bare Ir(111), surface Ir atom (bonded to H and 9 Ir; 0.1 Å above the adsorbate-free surface's top heavy atom) beside reacted HI (split into I (on Ir) and H (on Ir)), coverage 0.98 per nm² / r2SCAN+rVV10 (remark: other products may be lower) / bond length Ir-H: 1.59 Å / shortest bond length Ir-Ir: 2.69 Å / longest bond length Ir-Ir: 2.76 Å